Calculated properties

Compound & Space group & System & Functional & Remark & Result \\
\hline
monoclinic hafnium dioxide & - & complex of a Cu interstitial and a Sc atom occupying a Hf lattice site, spin-polarized, total moment 0 μB at charge state +2 and 1 μB at charge state +1 & DD-r²SCAN & - & (2+/+) CTL above the VBM 1.19 eV; (2+/+) CTL below the CBM 5.39 eV \\
hexagonal La2O3 & P-3m1 & Cu on La's site, net spin 2 μB at charge +2 and 1 μB at charge +1 & HSE06 & it has rearranged away from the named sites; the same atoms are lower as another defect; the host itself traps this carrier about as well & (2+/+) CTL above the VBM 0.52 eV; (2+/+) CTL below the CBM 4.72 eV \\
ceria (cerium(IV) oxide) & - & Gd atom occupying a Ce lattice site & HSE06 & r2SCAN misplaces the host's 4f levels; the host's gap may be too narrow; not checked against measurements & (3+/2+) CTL above the VBM 0.31 eV; (3+/2+) CTL below the CBM 3.31 eV; (2+/+) CTL above the VBM 1.01 eV; (2+/+) CTL below the CBM 2.62 eV; (+/−) CTL above the VBM 1.09 eV; (+/−) CTL below the CBM 2.54 eV \\
w-aluminium nitride & - & Na atom occupying an Al lattice site, spin-polarized, total moment 2 μB at charge state +2 and 3 μB at charge state +1 & HISS & the spin is unsure; may be a broken-symmetry spin state; this method missed its lab check & (2+/+) CTL above the VBM 0.59 eV; (2+/+) CTL below the CBM 6.02 eV \\